{"formula": "Al2Ti2O7", "sg": "C2/c, No. 15", "xc": "HSE06", "calculated energy gap [eV]": 5.26}
{"formula": "Ag8Ga", "sg": "I4/mmm", "xc": "HSEsol", "calculated energy gap [eV]": 0.00}
{"formula": "Ti2WSn", "sg": "Cmcm", "xc": "vdW-DF3-opt2", "calculated energy gap [eV]": 0.00}
{"formula": "magnesium fluorozirconate", "sg": "Fm-3m, No. 225", "xc": "r2SCAN+SOC", "calculated energy gap [eV]": 7.62}